First-principles data

With RPBE ΔSCF on r2SCAN+rVV10 geometries, we obtain for a C atom (bonded to O and 2 C, and to Si of the surface) of intact adsorbed hexafluoroacetylacetone (enol) on adsorbate-free CoSi2(111) cut to expose an intact Si-Co-Si sandwich layer (coverage 0.91 per nm²) (remark: not checked against measurements) a core-level C 1s binding-energy shift (relative to C bonded to O and 2 C in gaseous Hhfac, 1.31, 1.36 and 1.52 Å from its heavy neighbours, after adding the adsorbate-free surface's work function) of -3.42 eV.

With PBEsol ΔSCF on r2SCAN+rVV10 geometries, we obtain for a C atom (in C7H20HfN3; bonded to 2 H, N and C; one of 2 alike) of the adsorbed product of the step O-Hf(NEtMe)3* + MeNH2 → O-Hf(NHMe)(NEtMe)2* + HNEtMe (earlier: Hf(NEtMe)4 binds at O-H and loses NEtMe as HNEtMe) on hydroxylated α-cristobalite SiO2(101) (single silanols, 4.9 OH/nm²) (coverage 0.61 per nm²) (remark: not checked against measurements; the product may have lower forms) a C 1s XPS peak shift in binding energy, referenced to C with bonds to 2 H, N and C in Hf(NEtMe)4 vapour of -0.20 eV.